Compound	Space group	System	Method	Remark	Result
orthorhombic BaCdO2(001) slab	No. 62	6.0 Å film	DFT-r2SCAN	-	ionization energy 5.38 eV
Y2SbTe	R-3m	(11-20) surface, 6.5 Å film	DFT-r2SCAN	-	surface energy 0.98 J/m2
orthorhombic Zr2Co2Al(010) slab	No. 71	13.0 Å film	r²SCAN+rVV10	-	density of states within about 0.2 eV of the Fermi level 0.786 states/eV per atom
CaNiSi2	Cmcm	(001) surface, 5.8 Å film	DFT-r2SCAN	doubtful	density of states within about 0.2 eV of the Fermi level 0.603 states/eV per atom
orthorhombic FePd3Cu(001) slab	No. 63	7.7 Å film	DFT-r2SCAN	-	net magnetic moment 0.87 μB/atom
Ni4AuIn	F-43m	Zn substituting for Au, 1 in 4	DFT-PBEsol	not the ground state; doubtful	density of states within about 0.4 eV of the Fermi level 1.041 states/eV per atom
hP16-tungsten triboride	No. 194	V(B) (q = 0) defect, 48-atom cell, B-rich	DFT-HSE06	doubtful: it includes the strain energy of another functional's geometry	formation energy 2.56 eV
rhombohedral Ru5Rh(10-10) slab	No. 155	5.4 Å film	DFT-HSE06	-	calculated band gap 0.00 eV
half-Heusler TaIrGe(110) slab	-	8.4 Å film	DFT-r2SCAN	-	mean distance to the nearest neighbour 2.522 Å; distance between the film's outermost nuclei 6.548 Å; shortest distance between two atoms 2.489 Å
tetragonal ordered In0.5Al0.5P	No. 115	Pb(In) defect, 12.5% Pb	DFT-PBEsol	doubtful: the moment doesn't fit the electron count, so bands are partly filled on this k-mesh	net spin moment of the cell 0.874 μB; largest spin moment on one atom 0.101 μB
wurtzite zinc(II) sulfide	-	Bi(Zn) defect, 1 in 18	DFT-r2SCAN	-	lattice constant a 3.826 Å; lattice constant c 6.375 Å; mean distance from the doped site to its 4 nearest neighbours 2.758 Å; change in volume per atom 3.144 %
tetragonal YPd4Sb2	No. 136	V(Sb) (q = 0) defect, 28-atom cell	DFT-r2SCAN	-	density of states within about 0.4 eV of the Fermi level 0.491 states/eV per atom
La3NiAl5	P31m	Sn substituting for Al (9-fold site), 1 in 15	DFT-PBEsol	-	density of states within about 0.4 eV of the Fermi level 0.672 states/eV per atom
rhombohedral Ru2CoCu4Al	No. 160	Pb(Al) defect, 1 in 4	DFT (LDA)	-	density of states within about 0.4 eV of the Fermi level 0.863 states/eV per atom; spin polarisation near the Fermi level -16.30 %; net spin moment of the cell 8.089 μB; largest spin moment on one atom 1.442 μB
Ti2Mo6Al	C2/m	(100) surface, 12.1 Å film	DFT-PBEsol	-	work function 3.71 eV
AcZnAsO	P4/nmm	(100) surface, 8.3 Å film	DFT-HSE06	-	calculated smallest direct gap 1.734 eV
Mg3Cd2Zn2O7	Cm	Cu substituting for Mg (site 3 of 3), 1 in 9	PBEsol+U+D3	-	net spin moment of the cell 1 μB; largest spin moment on one atom 0.679 μB
monoclinic Ti3Ni2Si4	No. 12	-	DFT-r2SCAN	-	shortest distance between two atoms 2.175 Å
orthorhombic MoNiB2(001) slab	No. 62	13.4 Å film	DFT (LDA)	-	work function 4.92 eV
Hf2VN3	P-3m1	-	optB88-vdW	doubtful	calculated band gap 0.00 eV
trigonal TiSnSe4	No. 164	-	rVV10	-	density of states within about 0.4 eV of the Fermi level 0.367 states/eV per atom
tetragonal Sc2HfPt9	No. 123	V(Sc) (q = 0) defect, 24-atom cell, from the pure elements	SCAN	doubtful: it includes the strain energy of another functional's geometry	formation energy 6.10 eV
hexagonal Ta4V3	No. 191	v(Ta) (q = 0) defect (15-fold site), 28-atom cell	DFT-HSE06	-	density of states within about 0.4 eV of the Fermi level 0.731 states/eV per atom
Ba2CuSn3	Fmmm	neutral Ba vacancy (next to 4 Cu and 8 Sn), 24-atom cell	DFT (LDA)	-	density of states within about 0.4 eV of the Fermi level 0.487 states/eV per atom
orthorhombic NbW3Mo2	No. 74	-	DFT-r2SCAN	-	lattice constant a 4.491 Å; lattice constant b 9.555 Å; lattice constant c 9.010 Å; density 14.37 g/cm³; mean distance to the nearest neighbour 2.730 Å; shortest distance between two atoms 2.700 Å
cubic ordered W0.375Mo0.625	No. 229	C(i) (q = 0) defect, 32-atom cell	DFT-HSE06	-	density of states within about 0.4 eV of the Fermi level 0.448 states/eV per atom
Pb4STe3	C2/m	(100) surface, 7.3 Å film	DFT-r2SCAN	-	calculated band gap 0.35 eV
monoclinic Ta11Mo5	No. 6	Mo(Ta) (q = 0) defect (site 2 of 8), 32-atom cell, Ta-rich	PET-OMat-S (machine-learned potential)	-	formation energy -0.07 eV
orthorhombic ordered Mg0.5Zn0.5O	No. 59	-	PET-OMAD-S+D3(BJ) (machine-learned potential)	-	bulk modulus 191 GPa
YScInN3	Pmmn	(010) surface, 4.7 Å film	SCAN+rVV10	doubtful: it includes the strain energy of another functional's geometry	surface energy 1.15 J/m2
tetragonal ZrPdAg(100) slab	No. 107	8.7 Å film	DFT-HSE06	-	work function 3.93 eV
Ca2GaAl2	C2/m	Li substituting for Ga, 1 in 6	DFT-HSE06	-	density of states within about 0.4 eV of the Fermi level 0.408 states/eV per atom